crystal & space group & theory & remark & energy difference ΔE with respect to the Pnnm phase [meV per atom] \\
\hline
CaCl2 & Fm-3m, cubic & r2SCAN+D3(BJ) & doubtful: it includes the strain energy of another functional's geometry & 31.00 \\
Pt2B & Fm-3m, cubic & PET-OMat-S (machine-learned potential) & - & 32.62 \\